HSE gives Ca3YNP2 (space group Immm) a calculated direct band gap of 1.656 eV.